Computed values

- Sn2ZnHgSb4 in I-4, #82: DFT (PBEsol) shear modulus (Hill average) 20.34 GPa, Young's modulus (Hill average) 53.10 GPa, elastic constant C11 63.51 GPa, elastic constant C12 36.49 GPa, elastic constant C13 36.31 GPa
- Hg3AsS4Br in P63mc, #186, thallium substitutional on mercury, sublattice concentration 1/12: DFT (PBEsol) (remark: doubtful) net spin moment of the cell 0.333 μB, largest spin moment on one atom 0.069 μB
- SnCuSb in F-43m, #216, nickel substitutional on copper, sublattice concentration 1/8: HSE06 hybrid DFT (remark: doubtful: it includes the strain energy of another functional's geometry) substitution energy -0.42 eV
- Ru2HfSr3O9 in P-3m1, #164: r2SCAN meta-GGA density of states within about 0.4 eV of the Fermi level 0.149 states/eV per atom, spin polarisation near the Fermi level -92.45 %, largest spin moment on one atom 1.421 μB